Computed values

Crystal  Symmetry  System  Method  Remark  Result
Al3Sc  Pm-3m  L12 structure, in shear on (111) along [1-10], other stresses relaxed  DFT-r2SCAN  -  normal strain εn across the shear plane at γ = 19.9% 3.8 %; normal strain εn across the shear plane at γ = 21% 4.1 %; normal strain εn across the shear plane at γ = 22.8% 4.5 %; normal strain εn across the shear plane at γ = 24.5% 4.7 %
BAs  #216  sheared along [-1-12] on (111), cell otherwise free to relax  DFT-r2SCAN  -  normal strain εn across the shear plane at γ = 21% 2.4 %; normal strain εn across the shear plane at γ = 24.5% 3.3 %; normal strain εn across the shear plane at γ = 25.8% 3.7 %; normal strain εn across the shear plane at γ = 28% 4.4 %; normal strain εn across the shear plane at γ = 31.5% 6.0 %
Si₃N₄  #176  β-Si₃N₄ structure, equibiaxial tensile strain in the (0001) plane, out-of-plane lattice relaxed  DFT-r2SCAN  -  strain along the plane normal under 0.8% biaxial strain -0.3 %; strain along the plane normal under 2% biaxial strain -0.7 %; strain along the plane normal under 4% biaxial strain -1.2 %; strain along the plane normal under 6% biaxial strain -1.6 %; strain along the plane normal under 8% biaxial strain -1.9 %; strain along the plane normal under 10% biaxial strain -2.2 %
SiO₂  #152  alpha-quartz form, pure shear stress on (01-11) along [2-1-10], cell otherwise relaxed  DFT-r2SCAN  the indices depend on the axes' setting, which may be turned 180° about c from the usual one  normal strain εn across the shear plane at γ = 1.4% 0.0 %; normal strain εn across the shear plane at γ = 3.5% -0.1 %; normal strain εn across the shear plane at γ = 7% -0.3 %; normal strain εn across the shear plane at γ = 10.5% -0.6 %; normal strain εn across the shear plane at γ = 14% -1.0 %; normal strain εn across the shear plane at γ = 17.5% -1.3 %
CoSi₂  #225  cubic fluorite phase, isotropic in-plane tensile strain in (110), stress-free along the normal  DFT-r2SCAN  -  strain along the plane normal under 0.8% biaxial strain -0.7 %; strain along the plane normal under 2% biaxial strain -1.9 %; strain along the plane normal under 4% biaxial strain -4.2 %
MgO  #225  sheared along [001] on (110), cell otherwise free to relax  DFT-r2SCAN  past the first instability in r2SCAN  normal strain εn across the shear plane at γ = 31.5% -3.2 %; normal strain εn across the shear plane at γ = 33.8% -4.0 %; normal strain εn across the shear plane at γ = 35% -4.5 %; normal strain εn across the shear plane at γ = 36.8% -5.4 %; normal strain εn across the shear plane at γ = 38.5% -7.0 %
RuAl  #221  biaxial tension, εxx = εyy, σzz = 0, z ⊥ (100)  DFT-r2SCAN  run without spin, though a magnetic state lies lower at the highest stress; past the first instability in r2SCAN  strain along the plane normal under 12% biaxial strain -7.4 %; strain along the plane normal under 14% biaxial strain -8.5 %; strain along the plane normal under 16% biaxial strain -9.5 %; strain along the plane normal under 18% biaxial strain -11.1 %
GaAs  #216  sheared along [-1-12] on (111), cell otherwise free to relax  DFT-r2SCAN  -  normal strain εn across the shear plane at γ = 1.4% 0.0 %; normal strain εn across the shear plane at γ = 3.5% 0.0 %; normal strain εn across the shear plane at γ = 7% 0.1 %; normal strain εn across the shear plane at γ = 10.5% 0.3 %; normal strain εn across the shear plane at γ = 14% 0.7 %; normal strain εn across the shear plane at γ = 17.5% 1.1 %
Ta  Im-3m  in shear on (112) along [-1-11], other stresses relaxed  DFT-r2SCAN  -  normal strain εn across the shear plane at γ = 1.4% 0.1 %; normal strain εn across the shear plane at γ = 3.5% 0.3 %; normal strain εn across the shear plane at γ = 7% 0.6 %; normal strain εn across the shear plane at γ = 10.5% 0.9 %; normal strain εn across the shear plane at γ = 14% 0.8 %
ZnO  P63mc  wurtzite structure, in shear on (10-11) along [-12-10], other stresses relaxed  DFT-r2SCAN  -  normal strain εn across the shear plane at γ = 21% 0.3 %; normal strain εn across the shear plane at γ = 24.5% 0.5 %; normal strain εn across the shear plane at γ = 26.4% 0.6 %; normal strain εn across the shear plane at γ = 28% 0.7 %; normal strain εn across the shear plane at γ = 28.9% 0.8 %; normal strain εn across the shear plane at γ = 29.8% 0.9 %
HfO₂  #14  baddeleyite-type, a < b < c setting, β = 100°, isotropic in-plane tensile strain in (001), stress-free along the normal  DFT-r2SCAN  -  strain along the plane normal under 0.8% biaxial strain -0.7 %; strain along the plane normal under 2% biaxial strain -1.7 %; strain along the plane normal under 4% biaxial strain -3.2 %; strain along the plane normal under 5% biaxial strain -3.7 %; strain along the plane normal under 5.5% biaxial strain -3.9 %; strain along the plane normal under 5.7% biaxial strain -3.9 %
Si  #227  constant hydrostatic P = −2 GPa, (111)[11-2] shear, other σij relaxed, stress and strain referenced to the state under P alone  DFT-r2SCAN  -  normal strain εn across the shear plane at γ = 1.4% 0.0 %; normal strain εn across the shear plane at γ = 3.5% 0.0 %; normal strain εn across the shear plane at γ = 7% 0.1 %; normal strain εn across the shear plane at γ = 10.5% 0.2 %; normal strain εn across the shear plane at γ = 14% 0.2 %; normal strain εn across the shear plane at γ = 17.5% 0.2 %
WSi₂  #139  C11b structure, (110)[1-11] shear, all other stress components relaxed  DFT-r2SCAN  -  normal strain εn across the shear plane at γ = 21% 3.1 %; normal strain εn across the shear plane at γ = 24.5% 4.0 %; normal strain εn across the shear plane at γ = 28% 4.9 %
NiAl  #221  sheared along [-1-11] on (112), cell otherwise free to relax  DFT-r2SCAN  -  normal strain εn across the shear plane at γ = 42% 5.9 %; normal strain εn across the shear plane at γ = 45.5% 5.3 %; normal strain εn across the shear plane at γ = 49% 4.5 %; normal strain εn across the shear plane at γ = 52.5% 3.6 %
SiC  P63mc  4H polytype, in biaxial tension in (10-10), equal strains in the plane, free along its normal  DFT-r2SCAN  -  strain along the plane normal under 12% biaxial strain -2.5 %; strain along the plane normal under 14% biaxial strain -2.8 %
MoSi₂  #139  C11b structure, (001)[100] shear, all other stress components relaxed  DFT-r2SCAN  -  normal strain εn across the shear plane at γ = 28% 6.6 %
C  #227  sheared along [1-10] on (110), cell otherwise free to relax  DFT-r2SCAN  -  normal strain εn across the shear plane at γ = 1.4% 0.0 %; normal strain εn across the shear plane at γ = 3.5% 0.0 %; normal strain εn across the shear plane at γ = 7% 0.0 %; normal strain εn across the shear plane at γ = 10.5% -0.1 %; normal strain εn across the shear plane at γ = 14% -0.1 %; normal strain εn across the shear plane at γ = 17.5% -0.2 %
Nb  Im-3m  in shear on (001) along [100], other stresses relaxed  DFT-r2SCAN  the structure may change to another form before the highest stress  normal strain εn across the shear plane at γ = 4.4% -0.1 %; normal strain εn across the shear plane at γ = 5.2% -0.2 %; normal strain εn across the shear plane at γ = 6.1% -0.3 %; normal strain εn across the shear plane at γ = 7% -0.3 %; normal strain εn across the shear plane at γ = 10.5% -0.3 %; normal strain εn across the shear plane at γ = 14% -0.2 %
ZrB₂  #191  AlB₂-type phase, under pure shear stress on (0001) along [2-1-10]  DFT-r2SCAN  -  normal strain εn across the shear plane at γ = 21% 5.6 %
Pt  Fm-3m  in shear on (110) along [001], other stresses relaxed  DFT-r2SCAN  a lower, probably false magnetic state was set aside  normal strain εn across the shear plane at γ = 1.4% 0.0 %; normal strain εn across the shear plane at γ = 3.5% -0.2 %
TaN  #187  isostructural with WC, stretched biaxially to equal strains in the (10-10) plane, thickness free to change  DFT-r2SCAN  -  strain along the plane normal under 12% biaxial strain -4.9 %; strain along the plane normal under 14% biaxial strain -5.7 %; strain along the plane normal under 16% biaxial strain -6.5 %; strain along the plane normal under 17% biaxial strain -6.9 %; strain along the plane normal under 18% biaxial strain -7.4 %
AlAs  #216  sheared along [1-10] on (111), cell otherwise free to relax  DFT-r2SCAN  -  normal strain εn across the shear plane at γ = 1.4% 0.0 %; normal strain εn across the shear plane at γ = 3.5% 0.0 %; normal strain εn across the shear plane at γ = 7% 0.0 %; normal strain εn across the shear plane at γ = 10.5% 0.1 %; normal strain εn across the shear plane at γ = 14% 0.1 %; normal strain εn across the shear plane at γ = 17.5% 0.1 %
W  #229  sheared along [001] on (110), cell otherwise free to relax  DFT-r2SCAN  -  normal strain εn across the shear plane at γ = 1.4% 0.0 %; normal strain εn across the shear plane at γ = 3.5% 0.1 %; normal strain εn across the shear plane at γ = 7% 0.6 %; normal strain εn across the shear plane at γ = 10.5% 1.4 %; normal strain εn across the shear plane at γ = 14% 2.4 %; normal strain εn across the shear plane at γ = 17.5% 3.5 %
Cu  #225  sheared along [-1-12] on (111), cell otherwise free to relax  DFT-r2SCAN  past the first instability in r2SCAN  normal strain εn across the shear plane at γ = 14% 1.5 %; normal strain εn across the shear plane at γ = 17.5% 2.5 %; normal strain εn across the shear plane at γ = 21% 3.7 %; normal strain εn across the shear plane at γ = 24.5% 5.1 %; normal strain εn across the shear plane at γ = 28% 6.5 %; normal strain εn across the shear plane at γ = 31.5% 8.0 %
InP  #216  (111)[11-2] shear at a constant hydrostatic pressure of 4 GPa, other stress components relaxed, stress and strain relative to the hydrostatic state  DFT-r2SCAN  -  normal strain εn across the shear plane at γ = 21% -0.5 %; normal strain εn across the shear plane at γ = 24.5% -0.8 %; normal strain εn across the shear plane at γ = 28% -1.2 %; normal strain εn across the shear plane at γ = 31.5% -1.5 %; normal strain εn across the shear plane at γ = 35% -2.0 %; normal strain εn across the shear plane at γ = 38.5% -2.5 %
AlN  #186  wurtzite phase, (10-10) biaxial tension, equal in-plane strains, zero stress normal to the plane  DFT-r2SCAN  -  strain along the plane normal under 12% biaxial strain -5.8 %; strain along the plane normal under 14% biaxial strain -6.6 %; strain along the plane normal under 16% biaxial strain -7.7 %; strain along the plane normal under 18% biaxial strain -9.0 %; strain along the plane normal under 20% biaxial strain -12.0 %
Al  #225  biaxial tension, εxx = εyy, σzz = 0, z ⊥ (110)  DFT-r2SCAN  -  strain along the plane normal under 12% biaxial strain -5.9 %
GaN  P63mc  wurtzite structure, in shear on (10-10) along [-12-10], other stresses relaxed  DFT-r2SCAN  -  normal strain εn across the shear plane at γ = 21% 2.5 %; normal strain εn across the shear plane at γ = 24.5% 3.1 %; normal strain εn across the shear plane at γ = 28% 3.7 %; normal strain εn across the shear plane at γ = 31.5% 4.1 %
Ge  #227  ordered substitutional alloy with Sn occupying 1/2 of the Ge sites, cell formula GeSn, SG F-43m, charge 0, shear plane (111), shear direction [11-2], other σij = 0  DFT-r2SCAN  -  normal strain εn across the shear plane at γ = 1.4% 0.0 %; normal strain εn across the shear plane at γ = 3.5% 0.0 %; normal strain εn across the shear plane at γ = 7% 0.1 %; normal strain εn across the shear plane at γ = 10.5% 0.2 %; normal strain εn across the shear plane at γ = 14% 0.3 %; normal strain εn across the shear plane at γ = 17.5% 0.3 %
BaTiO3  P4mm  tetragonal perovskite structure, in shear on (001) along [010], other stresses relaxed  DFT-r2SCAN  in r2SCAN the structure is unstable, or nearly so, even before it's strained  normal strain εn across the shear plane at γ = 1.4% -1.4 %; normal strain εn across the shear plane at γ = 1.92% -1.4 %; normal strain εn across the shear plane at γ = 2.4% -1.3 %; normal strain εn across the shear plane at γ = 3.5% -1.0 %; normal strain εn across the shear plane at γ = 7% 0.4 %; normal strain εn across the shear plane at γ = 10.5% 3.0 %
TiSi₂  #70  C54 structure, axes b < a < c, in biaxial tension in (010), equal strains in the plane, free along its normal  DFT-r2SCAN  -  strain along the plane normal under 0.8% biaxial strain -0.2 %; strain along the plane normal under 2% biaxial strain -0.6 %; strain along the plane normal under 4% biaxial strain -1.2 %; strain along the plane normal under 6% biaxial strain -1.8 %; strain along the plane normal under 8% biaxial strain -2.3 %
Ga2O3  C2/m  β-gallia-type structure, axes b < c < a, β = 104°, in shear on (100) along [011], other stresses relaxed  DFT-r2SCAN  -  normal strain εn across the shear plane at γ = 21% 4.9 %; normal strain εn across the shear plane at γ = 21.9% 5.8 %; normal strain εn across the shear plane at γ = 22.3% 6.2 %